Ba2LaSbO6 in C2/m was studied in r²SCAN, where its mass density equals 6.487 g/cm³, its average nearest-neighbor distance equals 2.186 Å, its a equals 10.55 Å, its unit-cell edge length b equals 6.095 Å, its unit-cell edge length c equals 6.152 Å and its interaxial angle β in the conventional cell equals 125.2 °.
B3 BeTe (-1% uniaxial strain along [001]) was studied in r²SCAN, where its mass density equals 5.019 g/cm³, its average nearest-neighbor distance equals 2.449 Å, its shortest Te–X distance (X in the first shell) equals 2.449 Å, its longest center-to-vertex distance in the Te coordination polyhedron equals 2.449 Å and its average transverse strain equals 0.283 %. Measurements on unstrained BeTe (F-43m) find a density of 5.09 g/cm³.
Within r²SCAN, tetragonal Sr3Cr2O6 in I4/mmm is found to have a mass density of 5.133 g/cm³, an average nearest-neighbor distance of 2.076 Å, an a of 3.884 Å, a unit-cell edge length c of 19.86 Å and an avg. NN distance at the Cr site (5 neighbors) of 1.947 Å.
tetragonal Sc2SbSe in P4/mmm was studied in r²SCAN, where its mass density equals 5.228 g/cm³, its average nearest-neighbor distance equals 2.847 Å, its a equals 4.026 Å, its unit-cell edge length c equals 5.695 Å and its avg. NN distance at the Sb site (6 neighbors) equals 2.847 Å.
Within r²SCAN, HfTiZn4 in Pmmm is found to have a mass density of 8.572 g/cm³, an average nearest-neighbor distance of 2.573 Å, an a of 3.016 Å, a unit-cell edge length b of 4.252 Å, a unit-cell edge length c of 7.369 Å and an avg. NN distance at the Hf site (14 neighbors) of 2.918 Å.
Within r²SCAN, Sr3Lu4O9 in R3 is found to have a mass density of 7.497 g/cm³, an average nearest-neighbor distance of 2.228 Å, an a of 5.862 Å, a unit-cell edge length c of 24.71 Å and a Sr–neighbour distance averaged over the 3 closest atoms of 2.489 Å.
monoclinic MgSe2 in C2/m was studied in GGA-PBEsol, where its mass density equals 4.171 g/cm³, its average nearest-neighbor distance equals 2.509 Å, its a equals 6.747 Å, its unit-cell edge length b equals 4.419 Å, its unit-cell edge length c equals 5.343 Å and its interaxial angle β in the conventional cell equals 114.4 °.
Within r²SCAN, tetragonal Cs5AuI4 in I4/mmm is found to have a mass density of 3.972 g/cm³, an average nearest-neighbor distance of 3.800 Å, an a of 5.456 Å, a unit-cell edge length c of 38.45 Å and an avg. NN distance at the I site (6 neighbors) of 3.866 Å.
tetragonal NaBaP in P4/nmm was studied in r²SCAN, where its mass density equals 3.731 g/cm³, its average nearest-neighbor distance equals 3.084 Å, its a equals 4.672 Å, its unit-cell edge length c equals 7.800 Å and its avg. NN distance at the P site (9 neighbors) equals 3.203 Å.
Within r²SCAN, monoclinic CuCoS2 in P21/m is found to have a mass density of 4.836 g/cm³, an average nearest-neighbor distance of 2.172 Å, an a of 5.817 Å, a unit-cell edge length b of 3.355 Å, a unit-cell edge length c of 6.849 Å and a Co–neighbour distance averaged over the 6 closest atoms of 2.255 Å.
rhombohedral Al4BAs3Bi2 in R3m was studied in r²SCAN, where its mass density equals 5.143 g/cm³, its average nearest-neighbor distance equals 2.434 Å, its a equals 4.095 Å, its unit-cell edge length c equals 50.78 Å and its avg. NN distance at the Bi site (4 neighbors) equals 2.661 Å.
Within r²SCAN, MgScIrPb in F-43m is found to have a mass density of 10.49 g/cm³, an average nearest-neighbor distance of 2.888 Å, an a of 6.669 Å and an avg. NN distance at the Pb site (8 neighbors) of 2.888 Å.
ZrHf3C4 in Cmmm was studied in r²SCAN, where its mass density equals 11.08 g/cm³, its average nearest-neighbor distance equals 2.323 Å, its a equals 6.588 Å, its unit-cell edge length b equals 9.316 Å, its unit-cell edge length c equals 3.294 Å and its avg. NN distance at the Hf site (6 neighbors) equals 2.325 Å.
Within r²SCAN, orthorhombic PbCd4Te4Se in Imm2 is found to have a mass density of 5.719 g/cm³, an average nearest-neighbor distance of 2.799 Å, an a of 4.683 Å, a unit-cell edge length b of 23.22 Å, a unit-cell edge length c of 6.655 Å and a Te–neighbour distance averaged over the 4 closest atoms of 2.885 Å.
cubic TiNbMo4 in F-43m was studied in r²SCAN, where its mass density equals 8.567 g/cm³, its average nearest-neighbor distance equals 2.769 Å, its a equals 7.409 Å and its avg. NN distance at the Mo site (6 neighbors) equals 2.619 Å.
Within r²SCAN, TaW2Ru2 in I4/mmm is found to have a mass density of 15.90 g/cm³, an average nearest-neighbor distance of 2.637 Å, an a of 3.121 Å, a unit-cell edge length c of 16.09 Å and an avg. NN distance at the Ru site (8 neighbors) of 2.758 Å.